Crystal & Space group & Case & Theory & Ionization energy [eV] & experiment \\
\hline
15R-ZnS & - & (11-20) surface plane & r2SCAN & 6.39 & ZnS (phase not stated): ionisation energy 7.5 eV \\
La2O2Te & I4/mmm, No. 139 & (103) surface plane & r2SCAN & 3.63 & - \\
Ba2MnTe3 & Pnma & (101) surface & r2SCAN & 3.50 & - \\
GaGd3O6 & Cmc21, No. 36 & (110) surface plane & r2SCAN & 5.36 & - \\
ZnCd2Se3 & Imm2, No. 44 & (100) surface plane & r²SCAN+rVV10 & 5.94 & - \\
SnZrS3 & Pnma, No. 62 & (001) surface plane & r²SCAN+rVV10 & 5.74 & - \\
Sn2OF5 & C2/m, No. 12 & (001) surface plane & r2SCAN & 7.05 & - \\
Re4InC14O14I3 & P-1, No. 2 & (010) surface plane & r²SCAN+rVV10 & 6.11 & - \\
Y2RuO6 & P21/c & (10-2) surface & r²SCAN+rVV10 & 6.31 & - \\
BaLaGaO4 & P212121 & (011) surface & r2SCAN & 5.04 & - \\
In4CdAs4Se & R3m, No. 160 & (11-20) surface plane & r²SCAN+rVV10 & 5.22 & - \\
farringtonite Mg3P2O8 & - & (110) surface plane & r2SCAN & 7.22 & - \\
In2Te2Se & Cc & (010) surface & r²SCAN+rVV10 & 5.53 & - \\
Ag2InAlO4 & P2/m & (11-1) surface & r2SCAN & 5.27 & - \\
ordered Hg0.5Cd0.5Te & I-42d, No. 122 & (110) surface plane & r2SCAN & 5.29 & - \\
MnZn8Mg18O27 & R-3m, No. 166 & (01-12) surface plane & r2SCAN & 3.36 & - \\
La2Si3O9 & P63/m, No. 176 & (10-10) surface plane & r2SCAN & 6.25 & - \\
Nb2Ni4O9 & Pbcn, No. 60 & (100) surface plane & r2SCAN & 5.63 & - \\
černýite (SnCdCu2S4) & - & (001) surface plane & r²SCAN+rVV10 & 5.16 & - \\
scheelite-type MoPbO4 & - & (101) surface plane & r2SCAN & 6.19 & - \\
hexagonal La2O2S & - & (01-11) surface plane & r2SCAN & 4.99 & - \\
YKTe2 & R-3m, No. 166 & (10-14) surface plane & r2SCAN & 4.79 & - \\
SnMgAg2Te4 & I-42m, No. 121 & (001) surface plane & r2SCAN & 5.25 & - \\
BiO2 & C2/c & (110) surface & r²SCAN+rVV10 & 5.13 & - \\
AlInZnO4 & Cmcm, No. 63 & (110) surface plane & r2SCAN & 6.40 & - \\
SnAl2Te & I-42d, No. 122 & (110) surface plane & r²SCAN+rVV10 & 4.85 & - \\
AlGaCaSe4 & P4/nbm, No. 125 & (100) surface plane & r²SCAN+rVV10 & 6.43 & - \\
Zn2LaPN4 & I-42m, No. 121 & (102) surface plane & r2SCAN & 4.22 & - \\
K2CO3 & P63/mmc, No. 194 & (0001) surface plane & r2SCAN & 3.18 & - \\
orthorhombic CuGeO3 & - & (001) surface plane & r²SCAN+U+rVV10 & 7.60 & - \\
Li2Sn2Se3 & P21/c & (100) surface & r²SCAN+rVV10 & 4.70 & - \\
CoCaOSe & P63mc, No. 186 & (10-10) surface plane & r²SCAN+rVV10 & 4.77 & - \\